Computed values

r2SCAN+U shifted to the HSE06 gap predicts that Tl₃UF₈ (space group No. 139) has a refractive index at long wavelengths of 1.76, an electronic permittivity of 3.11, a refractive index at 589 nm of 1.80, a birefringence at long wavelengths of 0.010, a birefringence at 589 nm of 0.012 and a Abbe number of 23.
r2SCAN+U shifted to the HSE06 gap predicts that NaMn2Mo2O10H3 (space group C2/m) has a refractive index at long wavelengths of 1.95, an electronic permittivity of 3.81, a refractive index at 589 nm of 2.02, a birefringence at long wavelengths of 0.108, a birefringence at 589 nm of 0.124 and a Abbe number of 19.
r2SCAN+rVV10 shifted to the HSE06 gap gives Ac2GeAt2 (space group R-3m) a refractive index at long wavelengths of 3.15, an electronic permittivity of 9.91, a refractive index at 589 nm of 2.50, a birefringence at long wavelengths of 0.526, a birefringence at 589 nm of 0.855 and an onset of direct absorption at 1 per μm of 0.85 eV.
r2SCAN shifted to the HSE06 gap gives NdErO₂(CN₂) (space group No. 156) a refractive index at long wavelengths of 1.96, an electronic permittivity of 3.84, a refractive index at 589 nm of 2.00, a birefringence at long wavelengths of 0.317, a birefringence at 589 nm of 0.347 and a Abbe number of 36.
r2SCAN+rVV10 shifted to the HSE06 gap gives Ge₂SiAs₃ (space group No. 12) a refractive index at long wavelengths of 3.42, an electronic permittivity of 11.7, a refractive index at 589 nm of 4.03, a birefringence at long wavelengths of 0.124, a birefringence at 589 nm of 0.358 and an onset of direct absorption at 1 per μm of 1.57 eV.
r2SCAN shifted to the HSE06 gap predicts that YMoN₃ (space group No. 40) has a refractive index at long wavelengths of 2.73, an electronic permittivity of 7.44, a refractive index at 589 nm of 2.99, a birefringence at long wavelengths of 0.110, a birefringence at 589 nm of 0.181 and an onset of direct absorption at 1 per μm of 2.36 eV.
r2SCAN+U shifted to the HSE06 gap gives Na4Co3PaO8 (space group C2/m) a refractive index at long wavelengths of 2.00, an electronic permittivity of 4.01, a refractive index at 589 nm of 2.15, a birefringence at long wavelengths of 0.302, a birefringence at 589 nm of 0.548 and an onset of direct absorption at 1 per μm of 2.31 eV.
r2SCAN shifted to the HSE06 gap gives KNa₂TlF₆ (space group No. 146) a refractive index at long wavelengths of 1.45, an electronic permittivity of 2.10, a refractive index at 589 nm of 1.46, a birefringence at long wavelengths of 0.007, a birefringence at 589 nm of 0.008 and a Abbe number of 50.
r2SCAN shifted to the HSE06 gap predicts that Ba₂CdNpO₆ (space group No. 14) has a refractive index at long wavelengths of 2.08, an electronic permittivity of 4.31, a refractive index at 589 nm of 2.13, a birefringence at long wavelengths of 0.017, a birefringence at 589 nm of 0.018 and a Abbe number of 26.
r2SCAN shifted to the HSE06 gap predicts that RbNaScF₅ (space group No. 15) has a refractive index at long wavelengths of 1.40, an electronic permittivity of 1.97, a refractive index at 589 nm of 1.41, a birefringence at long wavelengths of 0.022, a birefringence at 589 nm of 0.024 and a Abbe number of 82.
r2SCAN+rVV10 shifted to the HSE06 gap predicts that Ca₅Te₄Se (space group No. 71) has a refractive index at long wavelengths of 2.40, an electronic permittivity of 5.78, a refractive index at 589 nm of 2.57, a birefringence at long wavelengths of 0.003, a birefringence at 589 nm of 0.004 and an onset of direct absorption at 1 per μm of 3.35 eV.
r2SCAN+rVV10 shifted to the HSE06 gap predicts that Cs₃TaSe₄ (space group No. 62) has a refractive index at long wavelengths of 2.08, an electronic permittivity of 4.35, a refractive index at 589 nm of 2.21, a birefringence at long wavelengths of 0.014, a birefringence at 589 nm of 0.018 and a Abbe number of 11.